First-principles data

At the r²SCAN+rVV10 level, initially bare amorphous-phase InGaZnO<sub>4</sub> with 1.7 × 10¹⁴ S atoms/cm² incorporated in place of O (1.16 nm² slab cell) (remark: one patch of a glass that a learned potential made) shows a mean net atomic charge (Bader) before modification, surface Ga that gains 1 added S neighbours of 1.90 e, a final-state mean Bader charge of surface gallium bonded to 1 added S of 1.73 e, a ⟨d(Ga–O)⟩ of the intact back bonds before modification for surface Ga bonded to 1 of the added S atoms of 1.882 Å and a final mean length of surviving Ga–O back bonds at surface Ga coordinated by 1 added S of 1.877 Å.
At the HSE06-D3(BJ)//r²SCAN+rVV10 level, the reaction [C4H10O2Si]H* + Hf(NMe2)4 → [C4H10O2Si]Hf(NMe2)3* + HNMe2 (Hf(NMe2)4 = tetrakis(dimethylamido)hafnium) at a full inhibitor layer of butyltrihydroxysilane (bound by Si(nBu)(OH)3 + H* → SiC4H11O2* + H2O; 2.8 per nm²), less one molecule per cell, on non-crystalline SiO<sub>2</sub> with 4.1 surface OH groups per square nanometer (in-plane cell area 1.45 nm²) (remark: not checked against measurements; from a constrained structure, not a true saddle; one patch of a glass that a learned potential made; the slab has a lower form) shows an apparent barrier (transition state vs. separated reactants) of -1.06 eV and a barrier height measured from the adsorbed state of -0.03 eV.
According to r²SCAN+rVV10, atomic F adsorbed on Si(111), with one H on each top Si atom (adsorbate density 0.87 nm^-2) (remark: a bond of the surface opens) has a shortest F_ads–Si_surf bond distance of 1.63 Å.
According to r²SCAN, Ta impurity at the hcp Ru (10-11)[1-210] symmetric tilt GB (GB solute coverage = 1.52 atoms nm⁻²) (remark: this method missed its lab check) has an impurity segregation energy at its preferred segregation site, relative to its preferred site in bulk ruthenium (negative if bound) of -0.37 eV.
According to PBEsol, an isolated Rh adatom on Rh(111) with in-surface W at a concentration of 1/4 ML (remark: not checked against measurements; the added element's arrangement is assumed) has a ΔE<sub>hop</sub>, easy direction of 0.998 eV.